Calculated properties

With r²SCAN, we obtain for orthorhombic B3 In1 N4 [Pmm2] a mean density of states in a window of roughly ±0.2 eV centred on E_F of 0.112 states/eV per atom.